Calculated properties

| Crystal | Space group | System | Functional | Remark | ²⁷Al principal hyperfine constant A_ii (smallest in magnitude) [MHz] | Intermediate-magnitude principal value of the ²⁷Al hyperfine tensor [MHz] | ²⁷Al principal hyperfine constant A_ii (largest in magnitude) [MHz] |
|---|---|---|---|---|---|---|---|
| AlN | - | defect pair of a C atom occupying a N lattice site and an O atom occupying a N lattice site (C_N–O_N), charge -1, spin 1/2, about Cs symmetry, nucleus: Al with 3 N at 1.90 to 1.95 Å and 1 O at 2.02 Å, with the most spin, mean of 2 alike | HSE | this charge is never the stable one; the isotropic part lacks core polarization | 193 | 194 | 248 |
| alpha-Al2O3 | R-3c, rhombohedral | defect pair of a F atom occupying an O lattice site and a F atom occupying an O lattice site (F_O–F_O), charge -1, spin 1/2, about C1 symmetry, nucleus: Al with 5 O at 1.84 to 2.06 Å, 2.61 Å from the atom with the most spin | HSE | this charge is never the stable one; the isotropic part lacks core polarization | 530 | 531 | 596 |